Computed values

PBEsol run on tetragonal ScTiO (P4/nmm), Sn on the Ti site (SnTi), 1/8 substitution finished: density of states within about 0.4 eV of the Fermi level = 0.703 states/eV per atom
r²SCAN+SOC run on MgAgF4 (P21/c), neutral Ag vacancy, 24-atom cell (remark: doubtful: the average over energy may be far from the value at the Fermi level itself, and can even change the other way) finished: density of states within about 0.4 eV of the Fermi level = 0.246 states/eV per atom